{"compound": "amorphous In-Ga mixed oxide with a molar In-to-Ga ratio of 3:1", "system": "O atom (bonded to 2 In and 1 Ga; 2.37 Å from the defect) at interstitial H (charge -1; as H on metal; nearest metals Ga at 1.7 Å, In at 2.0 Å, Ga at 2.6 Å, In at 3.6 Å and Ga at 3.7 Å)", "method": "HSE06 on r2SCAN geometries", "remark": "such values missed their lab check; a learned potential made the glass; usually not the lowest form at this charge", "quadrupole coupling C_Q of ¹⁷O [MHz]": 6.02}
{"compound": "In-Ga-Zn oxide (amorphous, 3:2:1 metal atomic ratio)", "system": "O atom (bonded to 1 In, 1 Ga and 2 Zn; 2.70 Å from the defect) at interstitial H (charge -1; as a hydroxyl; nearest metals Zn at 2.4 Å, Zn at 2.6 Å, Ga at 2.7 Å, In at 2.7 Å and In at 3.0 Å)", "method": "DFT-r2SCAN", "remark": "such values missed their lab check; a learned potential made the glass; metals trap two of the electrons, and in HSE06 such forms are almost never as stable as charge +1; includes a lasting rearrangement of the glass", "quadrupole coupling C_Q of ¹⁷O [MHz]": 2.13, "field-gradient asymmetry η": 0.73}
{"compound": "amorphous In-Ga oxide (In:Ga = 2:1)", "system": "O atom (bonded to 2 In and 1 Ga; 3.48 Å from the defect) at interstitial H (charge -1; as a hydroxyl; nearest metals Ga at 2.3 Å, Ga at 2.4 Å, In at 2.6 Å, In at 2.8 Å and Ga at 3.0 Å)", "method": "LAK on r2SCAN geometries", "remark": "such values missed their lab check; a learned potential made the glass; it may ionize in a larger cell; metals trap two of the electrons, and in HSE06 such forms are almost never as stable as charge +1; includes a lasting rearrangement of the glass", "quadrupole coupling C_Q of ¹⁷O [MHz]": 5.42}
{"compound": "amorphous In-Zn oxide (In:Zn = 1:1)", "system": "O atom (bonded to 1 In and 3 Zn; 3.11 Å from the defect) at an O vacancy holding one H (charge +1; as H on metal; the missing O was bonded to 1 In and 3 Zn; nearest metals Zn at 2.0 Å, In at 2.2 Å, Zn at 2.3 Å, In at 3.0 Å and Zn at 3.1 Å)", "method": "LAK on r2SCAN geometries", "remark": "such values missed their lab check; a learned potential made the glass; includes a lasting rearrangement of the glass", "quadrupole coupling C_Q of ¹⁷O [MHz]": 2.75}